rev-vdW-DF2 gives solid Ti(C5H4CMe3)2Cl2 (molecular crystal, space group P212121, 4 formula units per primitive cell) (remark: this method missed its lab check on differences between like compounds) a change in zero-point energy on sublimation of -3.3 kJ/mol.